Simulation summary

PBE gives a 2D form of ordered Sn₀.₅Ge₀.₅Se₀.₅Te₀.₅ (remark: doubtful) a conduction band minimum below the vacuum level of 3.41 eV.